[DFT-r2SCAN] Pb3Pu [Pm-3m]: imaginary part of the interband dielectric function at 0.5 eV = 80, imaginary part of the interband dielectric function at 0.75 eV = 77, imaginary part of the interband dielectric function at 1 eV = 67, imaginary part of the interband dielectric function at 1.25 eV = 56, imaginary part of the interband dielectric function at 1.5 eV = 46, imaginary part of the interband dielectric function at 2 eV = 28
[DFT-r2SCAN] LuNaCs2F6 [Fm-3m]: mean Cs Bader volume = 32.2 Å3, mean Na Bader volume = 8.4 Å3, mean Lu Bader volume = 11.6 Å3, mean F Bader volume = 16.0 Å3
[DFT-r2SCAN] AlYSr [Cmcm]: net spin moment = 0.28 μ_B/atom
[DFT-r2SCAN] Pt2Mg4Ca [P42/mnm]: cell volume per atom = 20.6 Å3/atom
[DFT-r2SCAN] Mg2Ga3Al3 [Pmmm]: compression modulus = 64 GPa
[r2SCAN+rVV10] C24H20CuN14O6 [P-1]: electron effective mass m_n* (density of states) = 14 m0, effective density of states for electrons at T = 300 K = 1.3e+21 cm^-3, energy offset of the next same-spin conduction band = 0.73 eV, ΔE from CBM to opposite-spin CBM = 0.70 eV, valence band DOS mass = 11 m0, effective density of states at the valence band edge at 300 K = 8.9e+20 cm^-3
[r2SCAN+rVV10] C8H4Cl2N2S2 [P-1]: shortest C–H bond length = 1.09 Å, shortest C–N bond length = 1.16 Å, nearest-neighbour C–C distance = 1.36 Å, shortest N–S bond length = 1.62 Å, shortest C–Cl bond length = 1.70 Å, shortest C–S bond length = 1.70 Å
[DFT-r2SCAN] Zr2NiSrN4 [Cmcm]: shortest Ni–N bond length = 1.92 Å, shortest Zr–N bond length = 2.14 Å, shortest Sr–N bond length = 2.59 Å
[DFT-r2SCAN] Na5AgO4 [C2/m]: average net Bader charge per Na atom = 0.84 e, average net Bader charge per Ag atom = 0.94 e, average net Bader charge per O atom = -1.29 e
[DFT-r2SCAN] Ba2ZnGa2 [Immm]: reflectance trough wavelength = 450 nm, reflectivity at the dip wavelength = 41 %
[r2SCAN+U] HfPuK2O6 [Fm-3m]: calculated E_gap = 0.98 eV
[r2SCAN shifted to the HSE06 gap + SOC] PbFrCl3 [P4/mbm]: calculated absorption onset relative to the band gap = 0.09 eV, direct absorption edge (α = 10 μm⁻¹) = 3.26 eV, absorption coefficient at 589 nm from direct transitions = 2.2 per μm, maximum theoretical PV efficiency for a 0.5-micrometer-thick absorber (direct absorption only) = 23.3 %
[r2SCAN+rVV10] In5I6 [C2/m]: cell volume per atom = 39.9 Å3/atom
[DFT-r2SCAN] InAg2Ba8 [C2/m] (remark: elastically unstable): C11 = 25.6 GPa, C12 = 9.2 GPa, C13 = 8.9 GPa, C22 = 27.6 GPa, C23 = 9.3 GPa, C33 = 20.2 GPa
[DFT-r2SCAN] GaZnFe2 [P4/mmm]: cell volume per atom = 12.8 Å3/atom
[DFT-r2SCAN] GaRbH2AsO4F3 [C2/c]: calculated smallest valence-to-conduction band separation at the same k-point = 5.39 eV